Simulation summary

We ran r²SCAN on In3Pt2ScY2 [Amm2] and found that its plasma frequency is 3.88 eV, its root-mean-square Fermi velocity is 4.87 ×10⁵ m/s, its ρλ is 17.3 ×10⁻¹⁶ Ω m², its minimum plasma energy ħω_p is 2.80 eV, its Drude plasma energy (maximum over directions) is 5.34 eV and its ρ × λ (best axis) is 9.90 ×10⁻¹⁶ Ω m².
When Au2Ga2MgSc [P-3m1] is calculated with r²SCAN, the plasma frequency is 5.70 eV, the root-mean-square Fermi velocity is 7.92 ×10⁵ m/s, the ρλ is 13.0 ×10⁻¹⁶ Ω m², the minimum plasma energy ħω_p is 5.10 eV, the Drude plasma energy (maximum over directions) is 6.75 eV and the ρ × λ (best axis) is 9.77 ×10⁻¹⁶ Ω m².
We ran r²SCAN on Bi2RhTi6 [P-62m] and found that its plasma frequency is 1.51 eV, its root-mean-square Fermi velocity is 2.03 ×10⁵ m/s, its ρλ is 48.2 ×10⁻¹⁶ Ω m², its minimum plasma energy ħω_p is 1.17 eV, its Drude plasma energy (maximum over directions) is 2.02 eV and its ρ × λ (best axis) is 28.8 ×10⁻¹⁶ Ω m².
When D019 Co3Mo is calculated with r²SCAN, the plasma frequency is 2.31 eV, the root-mean-square Fermi velocity is 1.77 ×10⁵ m/s, the ρλ is 18.6 ×10⁻¹⁶ Ω m², the minimum plasma energy ħω_p is 2.20 eV, the Drude plasma energy (maximum over directions) is 2.37 eV and the ρ × λ (best axis) is 18.3 ×10⁻¹⁶ Ω m².
When In4Rh5Sn [P4/mmm] is calculated with r²SCAN, the plasma frequency is 5.04 eV, the root-mean-square Fermi velocity is 6.54 ×10⁵ m/s, the ρλ is 14.1 ×10⁻¹⁶ Ω m², the minimum plasma energy ħω_p is 4.46 eV, the Drude plasma energy (maximum over directions) is 6.03 eV and the ρ × λ (best axis) is 10.3 ×10⁻¹⁶ Ω m².
We ran r²SCAN on ScCoRhSn [F-43m] and found that its plasma frequency is 3.79 eV, its root-mean-square Fermi velocity is 5.61 ×10⁵ m/s and its ρλ is 19.5 ×10⁻¹⁶ Ω m².
We ran r²SCAN on IrSi2Zr2 [C2/m] and found that its plasma frequency is 2.74 eV, its root-mean-square Fermi velocity is 3.42 ×10⁵ m/s, its ρλ is 24.5 ×10⁻¹⁶ Ω m², its minimum plasma energy ħω_p is 2.29 eV, its Drude plasma energy (maximum over directions) is 3.26 eV and its ρ × λ (best axis) is 18.2 ×10⁻¹⁶ Ω m².
When Ba2Pd6AlGe [C2/m] is calculated with r²SCAN, the plasma frequency is 2.96 eV, the root-mean-square Fermi velocity is 4.41 ×10⁵ m/s, the ρλ is 27.9 ×10⁻¹⁶ Ω m², the minimum plasma energy ħω_p is 2.51 eV, the Drude plasma energy (maximum over directions) is 3.35 eV and the ρ × λ (best axis) is 21.7 ×10⁻¹⁶ Ω m².
When AgPd2Pt [R-3m] is calculated with r²SCAN, the plasma frequency is 6.22 eV, the root-mean-square Fermi velocity is 4.82 ×10⁵ m/s, the ρλ is 7.81 ×10⁻¹⁶ Ω m², the minimum plasma energy ħω_p is 5.08 eV, the Drude plasma energy (maximum over directions) is 6.71 eV and the ρ × λ (best axis) is 6.46 ×10⁻¹⁶ Ω m².
We ran r²SCAN on Ag2In2LaMg [P-3m1] and found that its plasma frequency is 4.71 eV, its root-mean-square Fermi velocity is 5.85 ×10⁵ m/s, its ρλ is 13.8 ×10⁻¹⁶ Ω m², its minimum plasma energy ħω_p is 4.22 eV, its Drude plasma energy (maximum over directions) is 4.94 eV and its ρ × λ (best axis) is 13.0 ×10⁻¹⁶ Ω m².
When K2TlSeS [P21/m] is calculated with r2SCAN+rVV10, the plasma frequency is 2.89 eV, the root-mean-square Fermi velocity is 9.93 ×10⁵ m/s, the ρλ is 58.2 ×10⁻¹⁶ Ω m², the minimum plasma energy ħω_p is 0.12 eV, the Drude plasma energy (maximum over directions) is 5.00 eV and the ρ × λ (best axis) is 19.5 ×10⁻¹⁶ Ω m².
When Fr5N3Pt3 [P-62m] is calculated with r2SCAN+rVV10, the plasma frequency is 3.61 eV, the root-mean-square Fermi velocity is 7.31 ×10⁵ m/s, the ρλ is 28.5 ×10⁻¹⁶ Ω m², the minimum plasma energy ħω_p is 0.25 eV, the Drude plasma energy (maximum over directions) is 6.24 eV and the ρ × λ (best axis) is 9.58 ×10⁻¹⁶ Ω m².
We ran r²SCAN on Ca2MgPd5Zn2 [P4/mbm] and found that its plasma frequency is 4.41 eV, its root-mean-square Fermi velocity is 5.72 ×10⁵ m/s, its ρλ is 16.4 ×10⁻¹⁶ Ω m², its minimum plasma energy ħω_p is 3.68 eV, its Drude plasma energy (maximum over directions) is 5.60 eV and its ρ × λ (best axis) is 12.0 ×10⁻¹⁶ Ω m².
We ran r²SCAN on Sr2LaAu6 [P6/mmm] and found that its plasma frequency is 4.20 eV, its root-mean-square Fermi velocity is 5.91 ×10⁵ m/s, its ρλ is 17.8 ×10⁻¹⁶ Ω m², its minimum plasma energy ħω_p is 3.08 eV, its Drude plasma energy (maximum over directions) is 4.65 eV and its ρ × λ (best axis) is 15.0 ×10⁻¹⁶ Ω m².
We ran r²SCAN on Hf3Sn [P6_3/mmc] and found that its plasma frequency is 3.22 eV, its root-mean-square Fermi velocity is 3.49 ×10⁵ m/s, its ρλ is 17.6 ×10⁻¹⁶ Ω m², its minimum plasma energy ħω_p is 2.90 eV, its Drude plasma energy (maximum over directions) is 3.76 eV and its ρ × λ (best axis) is 12.7 ×10⁻¹⁶ Ω m².
We ran r²SCAN on BaGaIn4Mg2 [R-3m] and found that its plasma frequency is 5.34 eV, its root-mean-square Fermi velocity is 8.51 ×10⁵ m/s, its ρλ is 16.1 ×10⁻¹⁶ Ω m², its minimum plasma energy ħω_p is 2.79 eV, its Drude plasma energy (maximum over directions) is 6.24 eV and its ρ × λ (best axis) is 12.4 ×10⁻¹⁶ Ω m².